DFT results

crystal  symmetry  functional  V/N [Å³ per atom]
CuGa3P2Se2  P-4m2  r²SCAN  21.0
TaNb₅  Cmmm  r²SCAN  18.0